First-principles data

HSE06 hybrid DFT gives F6GeHgRb (space group P-1) an ε_∞ of 1.99, a frequency of the lowest Γ-point optical mode of 28 cm^-1 and a wavenumber of the highest vibrational mode at the Brillouin zone center with TO–LO splitting of 701 cm^-1.

r2SCAN+U gives HT-lithium cobalt dioxide an ε_∞ of 5.29, a lowest optical phonon frequency of 248 cm^-1, a wavenumber of the highest vibrational mode at the Brillouin zone center with TO–LO splitting of 712 cm^-1 and a frequency of Li vibrating in phase with its periodic images of 346 cm^-1.

r2SCAN meta-GGA gives H4InO4Rb (space group C2) an ε_∞ of 2.73, a frequency of the lowest Γ-point optical mode of 50 cm^-1 and a wavenumber of the highest vibrational mode at the Brillouin zone center with TO–LO splitting of 3737 cm^-1.

r2SCAN meta-GGA predicts that CaGeO3 (space group R-3c) has an ε_∞ of 4.05, a frequency of the lowest Γ-point optical mode of 60 cm^-1, a wavenumber of the highest vibrational mode at the Brillouin zone center with TO–LO splitting of 819 cm^-1 and a mean wavenumber of the polar vibrational modes of 186 cm^-1.

r2SCAN meta-GGA predicts that BeF2 (beryllium difluoride) (space group I-43m) has an ε_∞ of 1.54.

r2SCAN meta-GGA predicts that ThNbN3 (space group R3c) has an ε_∞ of 10.90, a frequency of the lowest Γ-point optical mode of 95 cm^-1 and a wavenumber of the highest vibrational mode at the Brillouin zone center with TO–LO splitting of 866 cm^-1.

HSE06 hybrid DFT gives CaIrO3-type calcium titanium trioxide an ε_∞ of 4.75, a frequency of the lowest Γ-point optical mode of -183 cm^-1 and a wavenumber of the highest vibrational mode at the Brillouin zone center with TO–LO splitting of 789 cm^-1. When CaTiO3 (Pnma) is measured, the electronic permittivity is 6 (300 K).

r2SCAN meta-GGA predicts that Na2SnF6 (sodium hexafluorostannate(IV)) (space group Fddd) has an ε_∞ of 1.83.